compound & space group & case & theory & remark & result \\
\hline
TiNbVIr & F$\bar{4}$3m & (110) facet, d$_{slab}$ = 6.5 Å & DFT (LDA) & doubtful: it includes the strain energy of another functional's geometry & surface energy 3.1 J/m² \\
ordered Hf$_{0.5}$Ti$_{0.5}$Ge$_2$ & C2/m & Ta substituting for Ti, 1 out of 6 & rev-vdW-DF2 & - & density of states within about 0.4 eV of the Fermi level 0.545 states/eV per atom \\
AgCu5 & Cmmm & (010) surface, 10.9 Å film & DFT (LDA) & doubtful & density of states within about 0.2 eV of the Fermi level 0.268 states/eV per atom \\
GeSi$_6$ & R$\bar{3}$m & neutral Ge vacancy, calculated in a cell of 42 atoms & DFT (r2SCAN) & doubtful: a label or description may not fit the structure that was computed & calculated gap between filled and empty levels 0.000 eV \\